Calculated properties

crystal & symmetry & case & method & remark & result \\
\hline
orthorhombic copper(I) dicyanamide (CuC2N3) & Cmcm & - & optB88-vdW & - & shear modulus (VRH average) 4.59 GPa; E_Hill 12.84 GPa; ν (Hill average) 0.397 \\
trigonal ordered NbS0.75Se1.25 & P3m1 & - & rVV10 & - & average volume per atom 22.0 Å^3/atom \\
CaO2 & Cmcm & - & DD-r2SCANH & - & calculated direct band gap 6.921 eV \\
tetragonal ordered HgGe0.5Si0.5Sb2 & I-4 & - & mBEEF & - & average volume per atom 30.4 Å^3/atom \\
monoclinic Mg3BeO4 & Cm & - & MS0 & - & average volume per atom 10.5 Å^3/atom \\
hexagonal Ti4AuSiN2 & P-6m2 & - & PBEsol+DMFT & - & largest screened d-shell local moment in the paramagnetic phase 0.097 μB; maximum instantaneous local moment of a d shell 1.564 μB; mass enhancement factor 1.154 \\
monoclinic magnesium niobate (MgNb2O6) & P2_1/c & - & r2SCAN+D3(BJ) & doubtful: it includes the strain energy of another functional's geometry & relative energy E_rel (reference: Pbcn structure) 86.12 meV atom⁻¹ \\
monoclinic CuCl3 & C2/m & uniaxially strained by -2.4% along [001] & MACE-MPA-0+D3(BJ) (machine-learned potential) & - & maximum zone-centre phonon frequency ω_max of the modelled cell 266.6 cm⁻¹; strain energy Es 0.441 meV atom⁻¹; tension-positive uniaxial stress -0.288 GPa \\
monoclinic ordered Mg0.5Zn0.5S0.25Te0.5Se0.25 & Pm & - & PET-OMAD-S (machine-learned potential) & without LO-TO splitting & highest optical phonon frequency at Γ 316 cm⁻¹ \\
monoclinic Li3PTeSe3 & Cm & - & r2SCAN & - & calculated direct band gap 2.008 eV \\
TiPb & Cmcm & - & LDA & - & average volume per atom 20.8 Å^3/atom \\
tetragonal Al2GeSe & I-42d & +1% biaxial strain parallel to (001) & LDA & - & average volume per atom 23.4 Å^3/atom \\